Computed values

Compound, Symmetry, Case, Functional, Remark, DOS within ~0.2 eV of E_F [states/eV per atom]
Ta3Te2, I4/mmm, "sheet, 1 layer", rVV10, -, 0.476
Sc₂MoMn, "P4mm, tetragonal", "(110)-oriented surface, 6.4 Å film", DFT-r2SCAN, -, 0.907
Zr₂NiCu, "P2₁/m, monoclinic", "(001)-oriented surface, 5.9 Å film", r2SCAN+rVV10+SOC, -, 1.009
Ti₄AuZnC₂, "P6̄m2, hexagonal", "(112̄0)-oriented surface, 7.6 Å film", DFT-HSE06, -, 0.427
Ag₈Al, "I4/mmm, tetragonal", "(001)-oriented surface, 6.1 Å film", DFT-r2SCAN, "doubtful: the k-mesh, or the interpolation on it, may be too coarse", 0.290
Ti₂TaNbC₄, "P4mm, tetragonal", "(110)-oriented surface, 11.0 Å film", DFT-HSE06, -, 0.227
Ti₂NbAl₅, "I4/mmm, tetragonal", "(100)-oriented surface, 9.8 Å film", DFT-HSE06, -, 0.434
MgLaAg₂, "P6₃/mmc, hexagonal", "(101̄0)-oriented surface, 12.5 Å film", DFT-HSE06, -, 0.603